Computed values

crystal & space group & case & theory & remark & result \\
\hline
indium(III) arsenide (InAs) & F-43m, no. 216 & relaxed [100] tensile loading at a fixed hydrostatic pressure of 4 GPa, with the pressurized crystal as the stress and strain reference & r2SCAN & not checked against measurements; approximate; only a few wavevectors were tested & ideal strength (true stress, limited by elastic instability) 14.8 GPa; nominal tensile strain at the onset of instability 22.3 % \\
TaN & P-6m2 & WC-type structure, in shear on (11-20) along [0001], other stresses relaxed & r2SCAN & not checked against measurements; approximate; only a few wavevectors were tested & ideal strength (true stress, limited by elastic instability) 34.1 GPa; engineering shear strain at the onset of instability 17.2 % \\